* orthorhombic RhIr3O8 [No. 65]: DFT (PBE) formation enthalpy -0.8 eV atom⁻¹